Simulation summary

| formula | space group | system | functional | remark | result |
|---|---|---|---|---|---|
| 4H-SiC | - | carbon-vacancy pair (CSi–VSi), Si h site and Si k site, spin polarization 2 μB at q=0, 3 μB at q=-1, metastable atomic arrangement at q=0 | DD-r²SCAN | may be a broken-symmetry spin state; the spin is unsure; such barriers missed their lab check, and real ones can be far lower | hole capture barrier E$_{b}$ (classical, CCD, initial charge state q = -1) 1.67 eV; non-radiative hole-capture barrier by Marcus theory, starting from charge state -1 1.66 eV |
| amorphous indium-gallium oxide (1:5 In:Ga) | - | O atom (bonded to 3 Ga; 2.68 Å from the defect) at an O vacancy (charge +2; the missing O was bonded to 3 Ga; nearest metals Ga at 2.0 Å, Ga at 2.0 Å, Ga at 2.3 Å, Ga at 2.8 Å and Ga at 3.0 Å) | LAK on r²SCAN geometries | such values missed their lab check; a learned potential made the glass | nuclear quadrupole coupling constant C_Q of ¹⁷O 5.88 MHz |
| a-GeSe$_{2}$ | - | one HCl molecule | transition-state theory on rev-vdW-DF2 on r²SCAN+rVV10 geometries | not checked against measurements; a learned potential made the glass; may hold only below about 10^4 Pa; uncertain by an order of magnitude or more; a real film may be far more permeable; in some cells the gas only turns or shifts at the saddle, or the barrier is only a lower bound for its path, or a lower path may be missing, or the top is approximate, as no saddle converged, or one of the path's saddles is unconfirmed, so the barrier may be too low | log10 of the permeability coefficient in mol/(m·s·Pa) at infinite dilution and 25 °C, median over 5 simulation cells -24.2 |
| elementary step CH$_{3}$C(CH$_{3}$)CH$_{3}$* → CH$_{3}$C(CH$_{2}$)CH$_{3}$* + H* at the Hf/N-terminated (100) surface of HfN | - | - | RPBE//rev-vdW-DF2 | not checked against measurements | ΔE$_{r}$ (each adsorbed species calculated separately) 0.25 eV |
| Al$_{2}$O$_{3}$ (amorphous, 7.2 surface F per nm²) | - | surface Al atom (bonded to F and 3 O, and to O of the adsorbate; 1.5 Å below the adsorbate-free surface's top heavy atom) beside intact adsorbed AlMe2(OiPr), coverage 0.90 × 10¹⁴ cm⁻² | r²SCAN ΔSCF on r²SCAN+rVV10 geometries | its lab check passed, but had no case like this; one small patch, and a learned potential made the glass; the surface is metastable, as it has a lower form; its calibration, in a metal, may not carry over; a bond of the surface opens | Al 2p3/2 BE (vs. E$_{vac}$ of the adsorbate-free surface, one-point calibration to experiment) 81.59 eV |
| hydroxylated (101) face of α-cristobalite SiO$_{2}$ with 4.9 OH nm⁻² present as single silanols | - | band of the C-H stretch of CH2 bonded to C and N (the higher in wavenumber of 2 such; 7 modes per cell) at the reacting site after the step O-H* + Hf(NEt2)4 → O-Hf(NEt2)3* + HNEt2, cell area 1.6 nm² | r²SCAN+rVV10 | such values missed their lab check in r2SCAN+rVV10; the product may have lower forms | intensity-weighted harmonic frequency ΣI_iω_i/ΣI_i 2976 1/cm; anharmonicity-corrected wavenumber (Morse model) 2842 1/cm; harmonic vibrational frequency upon H-to-D isotopic substitution 2179 1/cm |
| Rh | Fm$\bar{3}$m, cubic | freestanding 2.96-nm-thick (110)-oriented thin film, thickness of 22 atomic planes | PBEsol on rescaled r²SCAN geometries | this method missed its lab check on elements' work functions | WF 4.72 eV |
| BN | F$\bar{4}$3m, cubic | potassium at an interstitial site (K$_{i}$) | r²SCAN | the guest may have taken a host atom's site; this charge state isn't settled | Bader charge of the K atom in charge state -2 0.60 e |
| gas-phase reaction IrCl3 + N2H4 → Ir(NH2NH)Cl2 + HCl | - | - | ωB97X-D3(BJ) | - | interatomic distance R(Ir-N) of the newly created bond in the first product 1.97 Å; Mayer bond order of the new Ir-N bond in the first product 1.53; Hirshfeld charge of Ir in the first product 0.21 e; r_H–Cl (new bond in product 2) 1.28 Å; Mayer's bond order for the new hydrogen-chlorine bond in the second-listed product 0.99 |
| reaction ZrBr$_{4}$(g) + 4 SiH$_{3}$N(CH$_{3}$)$_{2}$(g) → ZrSi$_{2}$(s) + 4 CH$_{3}$NCH$_{2}$(g) + 2 SiBr$_{2}$(g) + 8 H$_{2}$(g) | - | - | optB88-vdW//rev-vdW-DF2 | this method missed its lab check, putting depositions too far uphill | reaction energy from total electronic energies 9.04 eV; Gibbs reaction energy at 200 °C, all gases at 1 bar each 2.61 eV; Gibbs reaction energy at 300 °C, all gases at 1 bar each 1.49 eV; Gibbs reaction energy at 400 °C, all gases at 1 bar each 0.35 eV |
| (0001) face of beta-Si$_{3}$N$_{4}$ carrying 6.0 NH$_{2}$ sites and 6.0 NH sites per nm² | - | band of the scissor of NH2 bonded to Hf and Si (mixed with the scissor of NH2 bonded to Hf; 3 modes per cell) at the reacting site before the step N-HfCl(NH2)2* + NH3 → N-Hf(NH2)3* + HCl (earlier: HfCl4 binds at N-H and loses Cl as HCl, then NH3 replaces the grafted group's Cl with NH2, releasing HCl (twice)), cell area 1.5 nm² | rev-vdW-DF2 | such values missed their lab check in r2SCAN+rVV10 | intensity-weighted harmonic frequency ΣI_iω_i/ΣI_i 1527 1/cm |
| bare Ag(111) | - | ordered monolayer of the sulfonic acid C8H18O3S (R-SO3H → RSO3* + ½ H2, R = octyl), 3.47 molecules per nm², 1 per cell | r²SCAN+rVV10 on rev-vdW-DF2 geometries | this kind of calculation missed its lab check; such changes were mostly too negative | work function shift ΔΦ on coating -0.79 eV |
| one Sr adatom on free-standing monolayer 1H-MoS$_{2}$ with a 21.8° pentagon/heptagon tilt grain boundary (S-S bonded) | - | saddle-point geometry for through-sheet diffusion | r²SCAN+rVV10 | - | distance of the atom from the monolayer mid-plane 0.00 Å; Bader charge of Sr 1.22 e; Hirshfeld-partitioned spin magnetization on Sr 0.10 μ_B; net spin moment 2 μ_B; d$_{min}$(Sr–S) 2.69 Å; d$_{min}$(Sr–Mo) 2.77 Å |
| amorphous In-Zn oxide (In:Zn = 1:5) | - | Zn atom (neighbours O at 1.92, 1.95 and 1.98 Å; H at 1.76 Å; nearest metal Zn at 2.73 Å; 1.76 Å from the defect) at an O vacancy holding one H (charge +1; as H on metal; the missing O was bonded to 4 Zn; nearest metals Zn at 1.9 Å, Zn at 2.0 Å, Zn at 2.0 Å, Zn at 2.6 Å and In at 3.0 Å) | HSE06 on r²SCAN geometries | such values missed their lab check; a learned potential made the glass | C_Q(⁶⁷Zn) 19.0 MHz; quadrupolar asymmetry parameter η$_{Q}$ 0.24 |
| aqueous [Ru(C2H3N3)2(H2O)4]²⁺ | - | octahedral, singlet, ligand bound by 2 ring N, protonated at ring N ×2; ligand, in any protonation state: 1,2,4-triazole | ωB97M-V/SMD//B3LYP-D4 with no outer waters | - | lowest Wiberg bond order from Ru to the ligand's ring N 0.45; highest Wiberg bond order from Ru to the ligand's ring N 0.47; smallest WBI between Ru and a coordinated water molecule 0.24; highest Wiberg bond index (WBI) between Ru and a coordinated water molecule 0.30 |
| Ti$_{5}$Si$_{3}$ | P6$_{3}$/mcm, hexagonal | zirconium atom occupying a titanium lattice site (ZrTi), lowest of the nonequivalent sites, elemental-reference or zero-vacancy-energy bounds for the rich limits, equilibrium with other compounds disregarded | PBEsol on r²SCAN geometries | not checked against measurements | defect formation energy of dissolved Zr, Ti-rich chemical potentials, bulk Zr reference -0.11 eV; defect formation energy of dissolved Zr, Si-rich chemical potentials, bulk Zr reference -1.45 eV |